Formula; Space group; System; Method; Remark; Y 3d binding energy shift with respect to the corresponding site in the pristine bulk [eV]; Y 3d core-level shift with respect to the site-averaged pristine bulk value [eV]
cubic Y2O3; Ia-3; N on O's site next to a vacancy of O, charge +1, atom: Y with 1 N at 2.17 Å and 4 O at 2.18 to 2.31 Å, 2.2 Å from the defect; HSE06 ΔSCF on r2SCAN geometries; such values missed their lab check, which had only other elements; -0.44; -0.47